DFT results

When a Zn-vacancy complex (V_Si–Zn_Si) in diamond cubic silicon (charge -1, spin 1/2, about Cs symmetry, nucleus: Si with 4 Si at 2.36 to 2.38 Å, 4.01 Å from the atom with the most spin) is calculated with hybrid DFT (HSE06) (remark: the isotropic part lacks core polarization), the ²⁹Si A-tensor principal component of least magnitude is -9.81 MHz, the middle principal silicon-29 HFC value by magnitude is -10.1 MHz and the ²⁹Si principal hyperfine coupling constant of largest magnitude is -16.1 MHz.